DFT results

Formula	System	Method	Remark	Result
the transition state of the gas-phase oxidative addition IrCl(CO)2 + H2 → IrH2Cl(CO)2	singlet path, step 2 of 2	ωB97X-D3(BJ)	-	imaginary frequency ν‡ (absolute value) 823 cm-1; total Hirshfeld charge of the reactant 1 fragment -0.08 e
the transition state of the gas-phase abstraction InF3 + CH3 → InF2 + CH3F	doublet path	ωB97X-D3(BJ)	-	imaginary frequency ν‡ (absolute value) 801 cm-1; r_In–C (extra reactant–reactant bond) 3.95 angstrom; Mayer bond order for the additional inter-reactant In-C bond 0.31; total Hirshfeld charge of the reactant 1 fragment -0.16 e; summed atomic spin populations Σρ_spin of the reactant 1 fragment 0.46
the transition state of the gas-phase reaction Hf(CH3O)3Cp + C6H5OH → Hf(OC6H5)(CH3O)3 + CpH	singlet path; second reactant: a molecular model of a phenolic hydroxyl; surface modeled: an oxidised carbon mask, or a resist	ωB97X-D3(BJ)	-	imaginary frequency ν‡ (absolute value) 1059 cm-1; total Hirshfeld charge of the reactant 1 fragment 0.05 e
the transition state of the gas-phase reaction HfI4 + Si(NH2)4 → Hf(NH2)I3 + SiI(NH2)3	singlet path; second reactant: a molecular model of an amino group; surface modeled: silicon nitride	ωB97X-D3(BJ)	another of the model's groups binds in the highest saddle, which may lie too low	imaginary frequency ν‡ (absolute value) 42 cm-1; r_Hf–N (extra reactant–reactant bond) 2.29 angstrom; Mayer bond order for the additional inter-reactant Hf-N bond 0.56; length of the shorter additional bond between the reactants (I-H) 2.49 angstrom; Mayer bond order of the shorter additional I-H bond between the two reactants 0.17; length of the longer additional bond between the reactants (I-H) 2.51 angstrom